Calculated properties

Formula	Space group	Theory	Remark	Result
orthorhombic CuPtAsS2	Cmc2_1, no. 36	DFT (r2SCAN)	doubtful: it includes the strain energy of another functional's geometry	formation energy from the elements -0.49 eV atom⁻¹
orthorhombic AlInBAs3	Pmn2_1, no. 31	DFT-PBEsol	-	min. optical phonon freq. at Γ (imag. as negative) 44.25 1/cm; lattice thermal conductivity at 300 K, averaged over x, y and z 13.44 W m-1 K-1; lattice thermal conductivity (κ_xx + κ_yy + κ_zz)/3 at 300 K with one isotope per element 13.52 W m-1 K-1